PBEsol on HSE06 geometries gives a P–H defect pair (P_Si–Hᵢ) in zircon-type HfSiO₄ (charge -1, spin 1/2, about C1 symmetry, nucleus: O with 1 P at 1.73 Å and 2 Hf at 2.09 to 2.12 Å, 1.73 Å from the atom with the most spin) (remark: this charge is never the stable one; the sign means little, as η is near 1) a nuclear quadrupole coupling constant of ¹⁷O of -3.47 MHz. DD-PBE0 on HSE06 geometries predicts that a Hf–vacancy defect pair (Hf_La–V_O) in hexagonal La₂O₃ (P3̄m1) (charge 0, spin 1/2, on the O site with 4 La at a mean 2.39 Å, about Cs symmetry, nucleus: O with 1 Hf at 2.04 Å and 3 La at 2.38 to 2.47 Å, 2.45 Å from the atom with the most spin, mean of 2 alike) (remark: this charge is never the stable one; the sign means little, as η is near 1) has a nuclear quadrupole coupling constant of ¹⁷O of 0.69 MHz.